Calculated properties

| formula | method | interface binding energy [meV/Å^2] | vdW gap width [Å] | interface dipole barrier [eV] |
|---|---|---|---|---|
| CaI2 on SbI3 | r2SCAN+rVV10 | 8.18 | 3.84 | -0.0265 |
| MoSeS on Mo0.5W0.5Se2 | r2SCAN+rVV10 | 17.5 | 3.46 | 0.0632 |
| bilayer with SnS on top of WTeSe | r2SCAN+rVV10 | 19.4 | 3.38 | -0.0401 |
| bilayer with Mo0.75W0.25Se2 on top of WSe2 | r2SCAN+rVV10 | 17.4 | 3.54 | 0.0367 |
| bilayer with GeBi2Te4 on top of SnS2 | r2SCAN+rVV10 | 13.5 | 3.49 | -0.182 |
| bilayer with WS2 on top of GeI2 | r2SCAN+rVV10 | 13.3 | 3.59 | 0.0641 |
| bilayer with Bi2Te2Se on top of In2Se3-tet | r2SCAN+rVV10 | 12.8 | 3.57 | 0.00102 |
| bilayer with antimonene on top of In2Se3-tet | r2SCAN+rVV10 | 11.6 | 3.67 | -0.0411 |